Simulation summary

Crystal	Space group	Case	Functional	Mean nearest-neighbor separation [Å]	Vertical distance between the film's topmost and bottommost nuclei [Å]	Minimum atomic pair distance r_min [Å]
HfVO4	Pmmm	(001) surface, 10.0 Å film	r2SCAN	1.901	9.460	1.759